Task: estimate the ωB97M(2) with measured sublimation enthalpies result for the reaction Cu(P(CH3)3)Cp(g) + 1/2 H2(g) → Cu(s) + CpH(g) + P(CH3)3(g) (remark: the same calculation in ωB97M-V missed its lab check).
Answer: ΔH_r at 298 K 0.28 eV

Task: estimate the CCSD(T) with measured sublimation enthalpies and rev-vdW-DF2's formation energy of the solid result for the reaction MoI4(g) + 8 SiH3Cl(g) → MoSi2(s) + 4 SiCl2(g) + 2 SiI2(g) + 12 H2(g).
Answer: ΔH_r at 298 K 4.26 eV

Q: What does ωB97M(2) with measured sublimation enthalpies give for the reaction Ir(C2H4)2(acac)(g) + N2H4(g) → Ir(s) + 5/2 C2H4(g) + 2 HCN(g) + 2 CO(g) + 7/2 H2(g) (acac: acetylacetonate) (remark: the same calculation in ωB97M-V missed its lab check)?
A: The ΔH_r at 298 K is 4.07 eV.

Task: estimate the ωB97M(2) with measured sublimation enthalpies result for the reaction Ru(Me-amd)2(CO)2(g) + 3/2 SiH4(g) → Ru(s) + 3/2 SiH3N(C(CH3)(NCH3))(CH3)(g) + 1/2 C2H6(g) + CH2NH(g) + 2 CO(g) (Me-amd: N,N'-dimethylacetamidinate) (remark: the same calculation in ωB97M-V missed its lab check).
Answer: ΔH_r at 298 K 0.93 eV

Q: What does ωB97M(2) with measured sublimation enthalpies give for the reaction MoO2(acac)2(g) + 4/3 BH3(g) → Mo(s) + 4/3 BH2OC(CH3)(CHC(CH3)(O))(g) + 10/3 CO(g) + 3 H2(g) (acac: acetylacetonate) (remark: the same calculation in ωB97M-V missed its lab check)?
A: The ΔH_r at 298 K is 1.61 eV.